At the DFT-HSE06 level, the Sr-Ba compound SrBa (Pm-3m, cubic) shows a D(E) averaged from about 0.2 eV below to about 0.2 eV above EF of 1.319 states/eV per atom and a mean Fermi velocity ⟨vF⟩ of 2.701 10⁵ m/s. At the r2SCAN+rVV10 level, cobalt telluride (CoTe) (P63/mmc, hexagonal) shows a D(E) averaged from about 0.2 eV below to about 0.2 eV above EF of 0.661 states/eV per atom and a mean Fermi velocity ⟨vF⟩ of 3.811 10⁵ m/s. According to DFT-r2SCAN, In4NAs3 (Amm2) has a D(E) averaged from about 0.2 eV below to about 0.2 eV above EF of 0.125 states/eV per atom. At the WC level, Ti2CGe MAX phase (P63/mmc) (+1.5% biaxial strain in the (10-10) plane) shows a D(E) averaged from about 0.2 eV below to about 0.2 eV above EF of 0.408 states/eV per atom, a strain energy per atom of 6.284 meV atom⁻¹ and a ⟨σ∥⟩ (tension positive) of 5.036 GPa. At the DFT-r2SCAN level, the Sc-Ir-Cu compound Sc3Ir2Cu (Cmmm, orthorhombic) shows a D(E) averaged from about 0.2 eV below to about 0.2 eV above EF of 0.491 states/eV per atom, a direction-averaged Drude plasma frequency of 5.163 eV and a (ρλ)_avg over directions of 11.05 10⁻¹⁶ Ω m². At the DFT-PBEsol level, the Ni-Zn compound NiZn2 (P-3m1, trigonal) shows a D(E) averaged from about 0.2 eV below to about 0.2 eV above EF of 0.606 states/eV per atom and a mean Fermi velocity ⟨vF⟩ of 4.850 10⁵ m/s. According to DFT-HSE06, Al5N4Sb (I-4m2, tetragonal) has a D(E) averaged from about 0.2 eV below to about 0.2 eV above EF of 0.183 states/eV per atom. According to BLYP, the Sr-Mg-Zn compound SrMgZn2 (R-3m, rhombohedral) has a D(E) averaged from about 0.2 eV below to about 0.2 eV above EF of 0.663 states/eV per atom and a mean Fermi velocity ⟨vF⟩ of 5.291 10⁵ m/s. According to DFT-r2SCAN, CaPd2Zn2 (I4/mmm) has a D(E) averaged from about 0.2 eV below to about 0.2 eV above EF of 0.330 states/eV per atom. At the DFT-HSE06 level, Ni2In-type Mg2Sn shows a D(E) averaged from about 0.2 eV below to about 0.2 eV above EF of 0.350 states/eV per atom. According to mBEEF, Sn (Pm-3n, cubic) has a D(E) averaged from about 0.2 eV below to about 0.2 eV above EF of 0.557 states/eV per atom. At the revTPSS level, Zr2CS MAX phase (P63/mmc, hexagonal) (under biaxial strain of +3% in the (10-10) plane, other dimensions fixed) shows a D(E) averaged from about 0.2 eV below to about 0.2 eV above EF of 0.221 states/eV per atom.